DFT results

## LiAsSe2 [Cc], (010) surface, 10.8 Å film
PET-OMAD-S (machine-learned potential) results
specific surface energy: 0.16 J/m²

## HfTiN [Cmmm], point defect Ti_Hf[0], 24-atom cell, from the pure elements
r2SCAN+SOC results
remark: doubtful: it includes the strain energy of another functional's geometry
defect formation enthalpy ΔH_f: -0.05 eV

## ordered Sb₂Se₀.₅Te₂.₅ [P-1], point defect Ge_Sb (next to 2 Se and 4 Te), 1 in 12
GGA-PBEsol results
remark: doubtful
substitutional energy: 0.22 eV

## CuSnO₂ [P4mm], free-standing 2D crystal, 2 layers
vdW-DF-cx results
remark: doubtful
work function φ: 4.70 eV